Simulation summary

| Crystal | Space group | Theory | Surface energy [J/m2] |
|---|---|---|---|
| AlFe$_{4}$B$_{4}$(1 4 1) | Immm, no. 71 | DFT (r2SCAN) | 2.38 |